When N_{O} (site 2 of 3) in RbSO2H (C2/m) (1 out of 16) is calculated with SevenNet-0+D3(BJ) (machine-learned potential), the substitutional energy is 4.56 eV.
We ran GGA-PBEsol on Y$_{8}$GeP$_{3}$Se$_{4}$ (No. 166) and found that its electronic density of states near the Fermi level (within about 0.4 eV) is 0.294 states/eV per atom.
When a neutral Se vacancy (site 2 of 9) in Ta2Sn3SSe9 (P3m1) (45-atom cell, from the pure elements) is calculated with DFT-LDA (remark: doubtful: it includes the strain energy of another functional's geometry), the E$_{form}$ is 2.73 eV.
When BiCrS3 (P-1) is calculated with B3PW91, the computed widest gap in the density of states around E$_{F}$ is 1.675 eV, the computed electronic gap between occupied and empty levels is 1.675 eV and the highest spin moment of any atom is 3.080 μB.